Simulation summary

| Crystal | Space group | System | Functional | Remark | Result |
|---|---|---|---|---|---|
| the gas-phase dissociation WF2Cl4⁺ → WF2Cl3⁺ + Cl | - | - | ωB97M-V//ωB97X-D3(BJ) | not checked against measurements | D(0 K) 0.57 eV |
| cobalt metal | P6_3/mmc | close-packed steps (A and B in turn) on the (0001) surface, average of the two alternating single-layer steps on the unreconstructed stepped (01-14) surface with 4.2 Å wide terraces | r2SCAN+rVV10 on rescaled PBEsol geometries | this method missed its lab check | formation energy per step-edge period 457 meV; step line energy 185.3 meV/Å |
| elementary step AlH2* + * → AlH* + H* on Rh(111) | - | - | harmonic transition-state theory on RPBE//rev-vdW-DF2 | a bond is so stretched that an adsorbate may be little more than its pieces | log10 of the forward rate constant in s⁻¹ at 200 °C 12.9; log10 of the forward rate constant in s⁻¹ at 300 °C 13.0; log10 of the forward rate constant in s⁻¹ at 400 °C 13.0 |
| intermediate in the aqueous cleavage of the Si-N bond of Si(NHSiH3)3-NH2 (a cluster model of silicon nitride) by water (helped by HF) | - | 3 further explicit waters, etchant at 1 mol/L, associative path; at this point: adduct | ωB97M-V/SMD//B3LYP-D4 | - | Wiberg bond index (WBI) for the Si-N bond to the departing group 0.38; IAO partial charge of the central Si 1.71 e; IAO partial charge of the leaving nitrogen atom -0.77 e; Si-O Wiberg bond order (new bond) 0.54 |